Compound; Space group; System; Functional; Remark; Result; experimental value
hexagonal nickel antimonide; -; -; DFT (r2SCAN); -; net moment 0.00 μB/atom; -
LiReO4 (lithium perrhenate); No. 12; -; DFT (r2SCAN); -; "electronic permittivity 2.82; lowest optical vibration at Γ -44 cm⁻¹; highest vibration at Γ, with the longitudinal shift 1027 cm⁻¹"; -
KCuThTe3; No. 63; -; DFT (r2SCAN); without LO-TO splitting; top optical phonon 159 cm-1; -
Cr2SeSBr2; Pmm2; -; r²SCAN+rVV10; -; energy of formation -0.99 eV/atom; -
LuBiMoO6; No. 29; -; DFT (r2SCAN); -; volume 13.4 Å³/atom; -
NaAu2; No. 227; element: Au; PBEsol, harmonic; -; "lowest optical phonon at Γ (negative if imaginary) by PBEsol 60 cm⁻¹; highest phonon at Γ without the LO shift by PBEsol 209 cm⁻¹; lowest phonon among the waves that double the cell (negative if imaginary) by PBEsol 34 cm⁻¹; most imaginary phonon (negative, or 0 if there is none) by PBEsol 0 cm⁻¹; top of the phonon spectrum by PBEsol 209 cm⁻¹; mean phonon frequency by PBEsol 110 cm⁻¹"; -
Re3Os4N; No. 187; -; DFT (r2SCAN); -; phonon-limited resistivity at 300 K 18.4 μΩ cm; -
chalcopyrite silver gallium telluride; -; -; r²SCAN+rVV10; -; calculated least direct gap 0.78 eV; band gap = 1.32 eV (chalcopyrite, direct)